Simulation summary

compound; space group; case; theory; theoretical bandgap [eV]; experiment
monoclinic RbHSe; P2₁/m; -; DFT-HSE06; 3.64; -
ilmenite-type ZnGeO₃; -; -; DD-r²SCANH with spin-orbit coupling; 5.64; -
NaAuI2; R-3m; -; DFT-HSE06; 3.73; -
tetragonal FeCu₃; P4/mmm; -; DFT-r2SCAN; 0.00; -
hexagonal Ca₂NI; P6₃/mmc; -; DFT-HSE06; 3.42; -
orthorhombic LiAl₇Si₂N₁₀; Pca2₁; -; DD-r²SCANH; 5.72; -
BiNbO4; C2/c; -; DD-r²SCANH with spin-orbit coupling; 3.82; BiNbO4 (phase not stated): band gap = 2.6 eV
orthorhombic CsZnGaSe₃; Amm2; -; DFT-r2SCAN; 2.13; -
Hg3BeF4; I-4; -; DFT-HSE06; 2.65; -
trigonal CdSnTeO₆; P312; -; DD-r²SCANH with spin-orbit coupling; 4.45; -
rhombohedral Li₂Ge₄Sb₃; R3̄m; -; DFT-PBEsol; 0.00; -
rhombohedral Cs₄ZnGe₃Cl₁₂; R3m; start: r²SCAN; GW (G0W0 from r²SCAN); 3.63; -
Cs2CuPdI5; Pmm2; -; DFT-HSE06; 1.46; -
orthorhombic CsLuCdSe₃; Cmcm; -; DFT-r2SCAN; 2.69; -
hexagonal LiRaF₃; P6₃/mmc; -; DFT-HSE06; 9.35; -
tetragonal SiO₂; I4̄2d; -; DFT-HSE06; 7.72; SiO2 (phase not stated): band gap = 8.6 eV (bulk)
rhombohedral KICl₂; R3̄m; -; DFT-PBE; 1.70; -
RuSbAs; Pmn21; -; DFT-HSE06; 0.77; -
orthorhombic Lu₂W₃O₁₂; -; -; DFT-HSE06; 6.23; -
tetragonal KBiTi₂O₆; P4mm; -; DFT-PBEsol; 2.36; K0.5Bi0.5TiO3 (alloy, P4mm): optical gap = 3.01 eV (ceramic, direct, UV-visible)
rhombohedral LiMgBr₃; R3̄; -; DFT-HSE06; 5.60; -
monoclinic Li₂MoO₃(OH)₂; Cc; -; DFT-HSE06; 4.33; -
monoclinic LiAsSeS; Cc; -; DFT-HSE06; 1.16; -
orthorhombic RbVMoO₆; Pnma; -; DFT-r2SCAN; 3.27; -
Sr3Ca2SnS6; P1; -; DFT-HSE06; 2.43; -
trigonal Sr₂Pb₂Al₂O₇; P3̄m1; -; DFT-HSE06; 3.75; -
BaPo(BO3)2; R-3; -; DD-r²SCANH with spin-orbit coupling; 5.01; -
orthorhombic KLiTe; Pnma; -; HSE06+D3; 3.73; -
orthorhombic Rb₄Li₂CdTe₄; Amm2; -; r²SCAN+rVV10; 1.36; -
hexagonal SrNb₂WSe₆; P6̄2m; -; r²SCAN+rVV10; 1.18; -
cubic KPtAs; P2₁3; -; r²SCAN+rVV10; 0.00; -
Na5LiB2P4; P21; -; DFT-HSE06; 2.56; -